DFT results

LiEu2CuSb2 in P-6m2 | r²SCAN | shear modulus μ 35.1 GPa | E 84 GPa
ZnNiO2 in P4/mmm, No. 123 | r²SCAN | shear modulus μ 89 GPa | E 234 GPa
HoThAsS in P4/mmm | r²SCAN | shear modulus μ 52 GPa | E 134 GPa
WReAlSi3 in P4mm | r²SCAN | shear modulus μ 186 GPa | E 439 GPa
NaBF4 in P3121, No. 152 | PBE | shear modulus μ 8.3 GPa | E 20 GPa
PbCl2-type EuCl2 | r2SCAN+rVV10 | shear modulus μ 18 GPa | E 46 GPa
YCoIrGa2 in P4/nmm, No. 129, NSP calculation | PBE | shear modulus μ 29 GPa | E 81 GPa
La3Ir2PtGa3 in P-62m, No. 189 | r²SCAN | shear modulus μ 32 GPa | E 87 GPa
GdTaOs2 in Fm-3m, No. 225 | r²SCAN | shear modulus μ 83 GPa | E 221 GPa
Nb2W5Co6 in R3m, No. 160 | r²SCAN | shear modulus μ 151 GPa | E 385 GPa
KLaSiSe4 in P21, No. 4 | r²SCAN | shear modulus μ 12 GPa | E 30 GPa
PbSnMo2S6 in P1 | r2SCAN+rVV10 | shear modulus μ 19 GPa | E 49 GPa